First-principles data

1. Pd7Cu4Ga intermetallic [P-3m1], (10-10) face, t_film = 7.3 Å: r²SCAN average nearest-neighbor distance 2.525 Å, distance between the top and bottom atomic planes of the slab 5.705 Å, minimum atomic pair distance r_min 2.476 Å